crystal; case; theory; remark; largest fluorine–iridium–oxygen bond angle [deg]
gaseous IrF3(OH)⁺; singlet, cation of: trifluoro(hydroxo)iridium; ωB97X-D3(BJ); a ground state's spin is unsure; 117